{"compound": "wurtzite ZnO", "space_group": "P63mc", "system": "V on Zn's site, charge +1, 2 unpaired electrons", "method": "r2SCAN", "distance from V to O (the 3 nearest O) [Å]": 1.92, "stretching force constant between V and O (the 3 nearest O) [eV/Å²]": 10.5, "distance from V to O (the 4th nearest O) [Å]": 1.93, "stretching force constant between V and O (the 4th nearest O) [eV/Å²]": 9.7}